First-principles data

With HSE06, we obtain for the complex formed by a substitutional As impurity at the Si site and a substitutional As impurity at the Si site in zinc-blende Si0.5Ge0.5 (alloy with ordered site occupancy) (remark: As_Si–As_Si can rearrange into a lower defect) a binding energy Eb (positive means attraction) for As(Si)• + As(Si)• + e⁻ ⇌ (As(Si)-As(Si))• of -0.09 eV. Calculations on the (011) surface of La3Y2Mg3 [Immm] (ending in half a plane of Mg over La and Y) with r2SCAN yield a work function Φ of 3.06 eV. Calculations on BeCdSi2As4 [I-4] with r2SCAN yield a NN Be–As separation of 2.31 Å, a NN Si–As separation of 2.36 Å and a NN Cd–As separation of 2.58 Å. With r2SCAN, we obtain for the (132) Ga2AlN3 surface [Imm2] (outermost layer Ga2AlN3, subsurface Ga2AlN3) a mean E_surf of 2.19 J m⁻², a position of filled surface states above the valence band edge of 0.24 eV, a bulk CBM minus lowest unoccupied surface-state energy of 0.24 eV and a directionally averaged mean tensile surface stress f of -0.7 N/m.